Formula & Space group & Method & Remark & Total magnetic moment per atom [μ_B/atom] \\
\hline
L10 TiRh & - & r²SCAN & in its own antiferromagnetic order & 0.00 \\
V$_{2}$GeC MAX phase & - & DFT-LDA & - & 0.00 \\
Eu3S4 & I-43d & BLYP & - & 2.71 \\
cesium manganese bromide CsMnBr$_{3}$ & P6$_{3}$/mmc & optB88-vdW & in its own antiferromagnetic order & 0.00 \\
CeSn3 & Pm-3m & revPBE & in its own antiferromagnetic order & 0.00 \\
B2 ScIr & Pm-3m & r²SCANh & - & 0.00 \\
ThSi2-type USi$_{2}$ & - & vdW-DF2 & in its own antiferromagnetic order & 0.00 \\
LiEuPSe$_{4}$ & Ama2 & B3LYP & in its own antiferromagnetic order & 0.00 \\
potassium iron oxide KFeO$_{2}$ & Pbca & GGA-PBE & in its own antiferromagnetic order & 0.00 \\
lanthanum nickel oxide LaNiO$_{2}$ & P4/mmm & optB86b-vdW & in its own antiferromagnetic order & 0.00 \\
cesium gadolinium cadmium selenide CsGdCdSe$_{3}$ & Cmcm & r²SCAN0 & in its own antiferromagnetic order & 0.00 \\
holmium manganese oxide HoMnO$_{3}$ & P6$_{3}$cm & r²SCAN+U & 4f moments left out & 0.27 \\
Heusler Ru2MnGa & Fm-3m & HSE & in its own antiferromagnetic order & 0.00 \\
LaOs2 & P63/mmc & PBE+D3 & - & 0.00 \\
T′-phase Nd$_{2}$CuO$_{4}$ & - & r²SCAN+D3 & in its own antiferromagnetic order; 4f moments left out & 0.00 \\
bixbyite Gd$_{2}$O$_{3}$ & - & B3LYP & - & 0.00 \\